interstitial H near the interface of HfO2 on GaN(0001), 4.6 Å into the amorphous HfO2 from interface 2, the N face, (000-1), of GaN against HfO2, bonded to 1 O at charge +1, bonded to 3 Hf at charge -1; HISS (remark: one site in one model; the same calculation in HSE06 missed its lab check); (+1/-1) charge transition level above the VBM of GaN 3.13 eV
MgAl2O4 spinel [Fd-3m], Ru incorporated on the Al sublattice; DFT (r2SCAN); net atomic charge of Ru from Bader analysis, defect charge state +2 2.16 e; net atomic charge of Ru from Bader analysis, defect charge state +1 1.85 e; net atomic charge of Ru from Bader analysis, defect charge state 0 1.45 e; net atomic charge of Ru from Bader analysis, defect charge state -1 0.97 e
wet chemical oxidation of the Ge-Si bond in SiGe (cluster model Ge(SiH3)(OH)2-SiH3) by aqueous H2O2, no further explicit waters, etchant at 1 mol/L, an alternative to the lowest path found, multistep oxidation; PBE0-D3(BJ)/SMD//B3LYP-D4 (remark: this method missed its lab check; ωB97M-V's barriers for Ge and SiGe are far above those from measured etch rates); largest free energy barrier at 25 °C measured from the reactants or any preceding minimum 119.7 kJ/mol
a shorted capacitor of wurtzite AlN (0001) between Ru(0001) electrodes, 8 cation planes thick, hcp Ru strained to fit the film, abrupt single-domain model, with 1/3 N removed for each outermost cation at its top interface, polarized toward the top interface; PBEsol on r2SCAN+rVV10 geometries (remark: the same calculation in HSE06 missed its lab check; a band edge may be pinned at the Fermi level); electron Schottky barrier height with polarization pointing away from the interface 2.43 eV; n-type SBH (polarization into the interface) 0.18 eV; hole Schottky barrier height with polarization pointing away from the interface 1.71 eV; hole barrier Φ_h at the interface with positive bound polarization charge 3.96 eV
4H-SiC [P63mc], S on C's site next to a vacancy of Si, on the hexagonal site of C and the quasi-cubic site of Si, net spin 1 μB at charge -1 and 0 μB at charge -2; HISS (remark: such values missed their lab check); emission FWHM at 0 K for electron capture in charge state -1 0.45 eV; luminescence band width at 0 K for capture of a hole by the defect with charge -2 0.45 eV
polar o-Hf0.5Zr0.5O2 co-doped with cation-site Al (6.25%) and anion-site H (3.12%), σ = 0, Hf15Zr15Al2O62H2 SQS (one configuration), monodomain, direction 1 = longest axis, direction 3 = +P defined from the fluorite structure; DFT (r2SCAN) (remark: not checked against measurements); elastic stiffness C44 84 GPa; elastic stiffness C55 70 GPa; elastic stiffness C66 109 GPa
anatase TiO2 [I41/amd], vanadium (V, which isn't a vacancy) on Ti's site, charge -1, spin 1, about C2v symmetry, nucleus: O with 2 Ti at 1.88 to 1.95 Å and 1 V at 1.97 Å, 1.97 Å from the atom with the most spin, mean of 2 alike; DD-PBE0 on HSE06 geometries; ¹⁷O Fermi contact term 4.56 MHz; A_dip(¹⁷O) (A∥ = A_iso + 2A_dip) -0.42 MHz; Voronoi spin population of the atom 0.004 electrons
amorphous In-Ga-Zn oxide (In:Ga:Zn = 1:2:1), O atom (bonded to 3 Ga; 2.81 Å from the defect) at an O vacancy holding one H (charge +1; as H on metal; the missing O was bonded to 1 In and 2 Ga; nearest metals Ga at 1.8 Å, Ga at 2.2 Å, In at 3.3 Å, In at 3.4 Å and Ga at 3.5 Å); LAK on r2SCAN geometries (remark: such values missed their lab check; a learned potential made the glass); ¹⁷O quadrupolar coupling constant C_Q 5.18 MHz
alpha-cristobalite SiO2 (101) surface carrying 4.9 × 10¹⁴ single silanols/cm², band of the antisymmetric C-H stretch of CH2 bonded to C and O (3 modes per cell) at the reacting site after the step O-H* + Hf(OEt)4 → O-Hf(OEt)3* + EtOH, simulation cell of 1.6 nm²; DFT-PBEsol (remark: not checked against measurements; the product may have lower forms); out-of-plane IR intensity per cell 3.9 km/mol
hydroxylated α-Al2O3(0001), with 15.3 bridging OH per nm², band of the bend of OH bonded to Hf (one mode per cell) at the reacting site before the step O-H* + O-Hf(OH)3* → (O)2Hf(OH)2* + H2O (earlier: HfCl4 binds at O-H and loses Cl as HCl, then H2O replaces the grafted group's Cl with OH, releasing HCl (three times)), 1.4 nm² cell; r2SCAN+rVV10 (remark: less sure, as it couples to atoms that were held); participation of the named motion in the band 46 %
gaseous Ti(SiMe3)(OMe)3, name: trimethoxo(trimethylsilyl)titanium; ωB97M-V without VV10//ωB97X-D3(BJ) (remark: not checked against measurements); isotropic static electronic polarizability 24.1 Å3
Ga on Si's site near the interface of Si3N4 on the polar faces of GaN, 5.0 Å into the amorphous Si3N4 from interface 2, the N face, (000-1), of GaN against Si3N4, at a site bonded to 4 N; hybrid DFT (HSE06) (remark: one site in one model; this method missed its lab check; includes rebonding); E_T,vert(0→-1) − E_V(GaN) 3.41 eV; energy gained by relaxing the defect in charge state -1 from the geometry of charge state 0 1.25 eV; ΔQ (0/-1) 8.9 amu^½ Å
amorphous In-Ga-Zn-O (In:Ga:Zn = 5:1:6), O atom (bonded to 1 In and 2 Zn; to 2 In and 2 Zn without the defect; 3.43 Å from the defect) at an O vacancy with one H 2.6 Å away (charge -1; as H on metal; the missing O was bonded to 2 In and 2 Zn; the metals nearest to the vacant site are In at 1.6 Å, In at 1.9 Å, Zn at 2.6 Å, Zn at 2.7 Å and Zn at 2.9 Å); HSE06 on r2SCAN geometries (remark: such values missed their lab check; a learned potential made the glass; it may ionize in a larger cell; metals trap two of the electrons, and in HSE06 such forms are almost never as stable as charge +1); ¹⁷O quadrupolar coupling constant C_Q 4.34 MHz
dissociation of adsorbed AlHBr into AlBr* and H* on Al-terminated ZrAl3(110) (D0₂₃ structure); RPBE//rev-vdW-DF2; E_a from the adsorbed reactant 0.26 eV
the reaction Ta((CH3)3CN)(N(CH3)2)2(NH2)* + H* → Ta((CH3)3CN)(N(CH3)2)(NH2)* + HN(CH3)2* on N-terminated ε-TaN(10-11); harmonic transition-state theory on RPBE//rev-vdW-DF2; log10 of the forward reaction rate per site in s⁻¹ at unit coverages and 200 °C -5.1; log10 of the forward reaction rate per site in s⁻¹ at unit coverages and 300 °C -1.7; log10 of the forward reaction rate per site in s⁻¹ at unit coverages and 400 °C 0.6
a 2-atom Ni cluster on bare TiC(100), lowest flat-lying form; r2SCAN+rVV10; minimum Ni–Ni distance within the cluster 2.33 Å; shortest distance to a surface C atom 1.76 Å; net Bader charge of the cluster -0.05 e; Hirshfeld-partitioned net spin moment on the supported cluster 0.4 μ_B; energy to detach the cluster from the support with its shape held frozen (positive if bound) 5.22 eV
reaction Ru(C2H5)Cp(CO)2* → Ru(C2H5)(CO)2* + (Cp)* on Ru(0001) precovered with 1.9 (Cp) per nm², A = 1.59 nm²; harmonic transition-state theory on optB88-vdW//rev-vdW-DF2 (remark: the same calculation in rev-vdW-DF2 missed its lab check on clean surfaces' barriers; DFT didn't follow the whole path; may be too fast, as any rise to the separated fragments isn't counted); log10 k_f(200 °C) in s⁻¹ 3.5; log10 k_f(300 °C) in s⁻¹ 5.1; log10 k_f(400 °C) in s⁻¹ 6.3; log10(reaction probability per collision from the gas) at 300 °C, site blocking by the layer ignored 0.0
HfO2 [Pca21], Sc on Hf's site, charge +1, spin 1, about C1 symmetry, nucleus: O with 3 Hf at 2.06 to 2.16 Å, 2.67 Å from the atom with the most spin; r2SCAN on HSE06 geometries (remark: a lower, rearranged state exists; the electron may be partly the host's own); oxygen-17 quadrupole coupling constant (QCC) 0.83 MHz; Voronoi spin population of the atom 0.064 electrons
gas-phase dissociative ionization e⁻ + SiCl3(hfac) → SiCl2(hfac) + Cl⁺ + 2 e⁻, hfac: hexafluoroacetylacetonato; PBE0-D3(BJ)//ωB97X-D3(BJ) (remark: not checked against measurements); thermochemical onset at 0 K 15.29 eV
rhombohedral YOF [R-3m], Sr incorporated on the Y sublattice; DFT (r2SCAN) (remark: the spin is unsure); unpaired-spin count for q = +1 0.0; unpaired-spin count for q = 0 1; unpaired-spin count for q = -1 0.0
aqueous-phase scission of the scandium–nitrogen bond in ScCl2(H2O)-NHSc(OH)2(H2O) (a molecular model for ScN) by the F⁻ ion, 3 additional explicit water molecules, 1 M etchant, pathway in which the metal first binds the incoming group; r2SCAN-D4/SMD//B3LYP-D4 (remark: this method missed its lab check; the change with temperature is unreliable; the metal has fewer neighbors than in many solids, so may react far more easily than its film; the metal may hold too few waters; ωB97M-V's barriers on metals are below measured ones; forms with a further bridge, which can be much lower, were left out); log10 of the reaction rate per bond in 1/s from the Eyring equation at 80 °C with 1 M etchant 5.1
sulfur diffusing along a symmetric Σ3 (111)[1-10] tilt boundary in FCC iridium; DFT (r2SCAN) (remark: this method missed its lab check; the defect probably lies lower away from the boundary); excess energy of interstitial or interstitialcy S over the most favorable S state there 2.40 eV
a single Rh adatom at a B step (with a triangular microfacet) of Au(111); transition-state theory on PBEsol with r2SCAN+rVV10's prefactor (remark: the same calculation in r2SCAN+rVV10 missed its lab check on barriers; the adatom is metastable, as it's lower once it enters or rearranges the surface; functionals disagree on its spin; only a scale, as the barrier is under 3 kT); terrace hopping rate per path at 400 °C 1.8e+11 s⁻¹
O vacancy with 2 added H near the interface of Al2O3 on As-terminated GaAs(001), depth 1.8 Å into a-Al2O3 above interface 1, the upper GaAs(001) face with As termination; DFT (r2SCAN) (remark: one site in one model; a metastable level in HSE06; the passivant doesn't stay bonded at the defect; its depth differs with its charge; the same calculation in HSE06 missed its lab check); (+2/+1) charge transition level above the VBM of GaAs 0.34 eV